{"formula": "argutite (GeO2)", "case": "Sb_{Ge}–Va_{Ge} center, charge -2, spin 1/2, about C1 symmetry, nucleus: Ge with 6 O at 1.87 to 1.94 Å, 3.27 Å from the atom with the most spin", "xc": "PBEsol on HSE06 geometries", "quadrupole coupling eQVzz/h of ⁷³Ge [MHz]": 16.1, "net spin on the atom (in its Voronoi cell) [electrons]": -0.001}